Computed values

Compound, Space group, Theory, Remark, Result
cubic strontium titanate, Pm3̄m, DFT (PBE), doubtful, harmonic average of the effective mass of holes over crystal directions 1.185 m_e
Ga₂Al₂AsSb₃, Pm, MACE-MPA-0 (machine-learned potential), without LO-TO splitting, highest Γ-point phonon frequency 302 cm^-1